Formula  Space group  Case  Theory  Remark  Conduction band minimum below the vacuum level [eV]  experiment
orthorhombic ordered Sn$_{0.5}$Si$_{0.5}$O$_{2}$  Pmn2$_{1}$  (100) facet, 4.5 Å film  PBEsol  doubtful: the cell's symmetry or starting geometry may have kept it from a lower structure  6.8  -
BiSbTe$_{3}$  -  2D form  HSEsol  -  4.5  -
tetragonal silicon disulfide  P4$_{2}$/nmc  2D form, 4 layers  rSCAN  -  4.0  -
Ba2YNbO6  Fm-3m  (110) surface, 8.9 Å film  PW91  -  2.6  -
ZrSiO4  I-4m2  (100) surface, 5.6 Å film  PBEsol  -  2.7  -
pseudobrookite-type magnesium dititanate  -  (001) facet, 5.1 Å film  vdW-DF2  -  3.4  -
monoclinic ordered WSe$_{1.5}$Te$_{0.5}$  C2/m  2D form, 2 layers  PBE  -  3.8  -
orthorhombic cadmium antimonide  Pbca  (001) facet, 8.7 Å film  r²SCAN  -  3.7  -
SiGe  Cm  (010) surface, 6.0 Å film, hydrogen-capped  HSEsol  -  3.1  -
ilmenite-type zinc metagermanate  -  (11$\bar{2}$0) facet, 7.6 Å film  PBE  -  5.5  -
monoclinic ordered Ge$_{0.8}$Si$_{0.2}$  C2/m  (100) facet, 17.4 Å film, hydrogen-capped  WC  -  3.8  -
rhombohedral BiSbSe$_{2}$Te  R3m  2D form, 2 layers  HSE06  doubtful  4.8  -
cubic aluminum nitride  F$\bar{4}$3m  (110) facet, 12.4 Å film  PBE+D3  -  2.9  AlN (P63mc): electron affinity 1.9 eV
rhombohedral ordered Sc$_{0.5}$Al$_{0.5}$N  R$\bar{3}$m  (11$\bar{2}$0) facet, 6.0 Å film  LDA  -  3.1  -
α-tin  -  (110) facet, 9.4 Å film, hydrogen-capped  LDA  -  4.5  -
rutile germania  -  (100) facet, 4.4 Å film  LDA  -  6.3  -
PbSnSSe  R3m  (11-20) surface, 6.3 Å film  rev-vdW-DF2  -  4.1  -
orthorhombic lithium indium selenide  Pna2$_{1}$  (010) facet, 4.2 Å film  HSE06@PBE  -  3.6  -
monoclinic gallium(III) oxide  -  (001) facet, 22.6 Å film  LDA  -  6.1  Ga2O3 (C2/m): electron affinity 4 eV (approximate)
tetragonal hafnia  -  (100) facet, 5.3 Å film  PBE  -  2.0  HfO2 (phase not stated): electron affinity 2.7 eV
hexagonal Y$_{2}$SSe$_{2}$  P$\bar{6}$m2  (11$\bar{2}$0) facet, 4.4 Å film  HSE06@PBE  -  3.5  -
ferroelectric orthorhombic zirconium dioxide  -  (100) facet, 5.3 Å film  HSE06@PBE  -  2.9  ZrO2 (phase not stated): electron affinity 2.07 eV
triclinic HfWO$_{4}$  P$\bar{1}$  (100) facet, 5.0 Å film  LDA  -  3.2  -
Li2NbBiO6  R-3  (11-20) surface, 10.5 Å film  HSE06@PBE  -  6.2  -
monoclinic ordered CuIn$_{0.5}$Al$_{0.5}$O$_{2}$  C2/m  (010) facet, 6.2 Å film  PBE  -  4.3  -
ordered Mo$_{0.5}$W$_{0.5}$S$_{2}$  -  2D form  r²SCAN  -  4.3  -
orthorhombic antimony triselenide  Pnma  2D form, 1 layer  PBEsol+D3(BJ)  -  4.5  Sb2Se3 (Pnma): electron affinity 4.15 eV
alpha-cristobalite SiO2  P41212  (001) surface, 7.0 Å film  PBE  -  4.6  SiO2 (amorphous): electron affinity 0.9 eV (298 K)
anhydrite (CaSO4)  Cmcm  (100) surface, 3.5 Å film  LDA  -  2.3  -
rhombohedral bismuth(III) selenide  R$\bar{3}$m  2D form, 2 layers  PBE+D3(BJ)  -  5.1  -
4H-germanium  -  (0001) facet, 19.7 Å film, hydrogen-capped  PBEsol  -  4.2  -
tetragonal YAgTe$_{2}$  P$\bar{4}$2$_{1}$m  (100) facet, 6.9 Å film  PBEsol  -  4.1  -